Calculated properties

Crystal, Symmetry, Functional, Remark, Magnetization M [μB/atom]
PbLa3BiO8S3, Cc, r²SCAN, -, 0.00
Ga2BeRe, I4/mmm, r²SCAN, the magnetic order is undecided, 0.00
Cs2Br5Cl, P21/m, r²SCAN+rVV10, -, 0.00
V5Cs3O14, P31m, GGA-PBEsol, -, 0.00
L21 InCu2Ho, -, r²SCAN, 4f moments left out, 0.00
Ru2ThSi2, I4/mmm, r²SCAN, -, 0.00
Ti2CH2, P-3m1, r²SCAN, -, 0.00
CePt5Si, P4/mmm, r²SCAN, -, 0.00
AlAuGeSe4, Pc, r²SCAN, -, 0.00
CuTaO3, R-3c, r²SCAN+rVV10, -, 0.00
Zn2Si5O12, P1, r²SCAN, -, 0.00
CsSnF3, R3c, r²SCAN+rVV10, -, 0.00
cesium hexafluorostannate(IV), P-3m1, r²SCAN, -, 0.00
Cs3Sb2I9, P-3m1, r²SCAN+rVV10, -, 0.00
Ni4H5, R-3m, r²SCAN, -, 0.00
Al2NaKO4, I-4, r²SCAN, -, 0.00